Calculated properties

r²SCAN gives the (310) surface plane of Ta2Sc2SrBa3O12 (Pn-3m) a surface energy of 1.44 J/m2.
r²SCAN predicts that the (001) surface plane of CdTiK2Si2 (P-4m2) has a surface energy of 0.13 J/m2.
r²SCAN gives the (101) surface plane of L10 PtNi (P4/mmm) a surface energy of 1.77 J/m2.
r2SCAN+rVV10 gives the (201) surface plane of thionyl fluoride (Pca21) a surface energy of 0.20 J/m2.
r2SCAN+rVV10 gives the (10-11) surface plane of selenium dioxide (P63/m) (remark: perhaps lowered by a distortion) a surface energy of 0.47 J/m2.
r2SCAN+rVV10 gives the (121) surface of CdZnGe2As4 (I-4) a surface energy of 0.84 J/m2.
r²SCAN predicts that the (010) surface plane of Be2Ge3O8 (Pmn21) has a surface energy of 0.55 J/m2.
r²SCAN predicts that the (101) surface of ScMnCo2Si2 (P21/m) has a surface energy of 1.65 J/m2.